Calculated properties

1. IrNi3B2 (C2/m): r2SCAN meta-GGA formation energy per atom -0.2 eV per atom
2. Rh3Ti5 (P63/mcm, No. 193): optB88-vdW near-Fermi-level density of states (DOS, window half-width ≈ 0.4 eV) 1.194 states/eV per atom
3. AsHfRh (Pnma, No. 62), phosphorus-on-arsenic substitution, on 1 of 8 sublattice sites: r²SCAN+SOC (remark: doubtful) near-Fermi-level density of states (DOS, window half-width ≈ 0.4 eV) 0.218 states/eV per atom
4. CaPd6Y (P4/mmm, No. 123), neutral palladium vacancy (next to 8 Pd and 4 Y), simulation box of 32 atoms: SCAN+rVV10 near-Fermi-level density of states (DOS, window half-width ≈ 0.4 eV) 0.652 states/eV per atom